r2SCAN+rVV10 on rescaled rev-vdW-DF2 geometries run on single H_Si defect 1.9 Å beneath the Si-terminated TaSi2(10-12) surface, H off-centre in the vacancy, vacancy formation energy included (remark: the same calculation in rev-vdW-DF2 missed its lab check on pure metals; metastable, as a structure with a displaced host atom lies over 1 eV lower) finished: substitution energy (H taken from gaseous ½ H2, Si returned to solid Si) = 2.56 eV, segregation energy (from the like site 4.2 Å deep, negative if this site is favored) = 0.10 eV
rev-vdW-DF2 run on Pt in place of one Mo atom 1.7 Å below the Si-terminated hexagonal MoSi2(10-11) surface (remark: this method missed its lab check on pure metals) finished: substitution energy (Pt taken from solid Pt, Mo returned to solid Mo) = 0.34 eV, segregation energy (from the like site 4.6 Å deep, negative if this site is favored) = -0.87 eV
PBEsol on r2SCAN geometries run on Nb_Ti substitutional defect in amorphous Ti42Si8N50, site average (remark: not checked against measurements; a learned potential made the glass) finished: substitution energy (against bulk Nb and bulk Ti) = 1.09 eV
BEEF-vdW on rescaled rev-vdW-DF2 geometries run on Si/Ti-terminated (131) surface of C54-structured TiSi2 containing one Nb-on-Si point defect at a depth of 0.5 Å, a < b < c setting (remark: the same calculation in rev-vdW-DF2 missed its lab check on pure metals) finished: substitution energy (Nb taken from solid Nb, Si returned to solid Si) = 0.34 eV, segregation energy (from the like site 4.6 Å deep, negative if this site is favored) = -1.14 eV
rev-vdW-DF2 run on Zn in place of one Sc atom 4.8 Å below the Sc-terminated ScSi(010) surface, axes c < a < b (remark: this method missed its lab check on pure metals) finished: substitution energy (Zn taken from solid Zn, Sc returned to solid Sc) = 2.67 eV
rev-vdW-DF2 run on Zr in place of one Al atom 4.2 Å below the Al/Ni-terminated NiAl(110) surface (remark: this method missed its lab check on pure metals) finished: substitution energy (Zr taken from solid Zr, Al returned to solid Al) = 1.00 eV